Simulation summary

At the HSE06 level, the (1 0 0) surface plane of Sc6AlN7 in No. 12 (9.8 Å thin film) shows an electron affinity of 2.3 eV.